| Compound | Symmetry | Case | Theory | Remark | Theoretical largest spacing between adjacent energy levels near the Fermi level [eV] |
|---|---|---|---|---|---|
| ZnAg₂SiTe₄ | I-4 | I-for-Te substitution (I_Te), 1-in-20 replacement | HSE06 hybrid DFT | doubtful | 0.764 |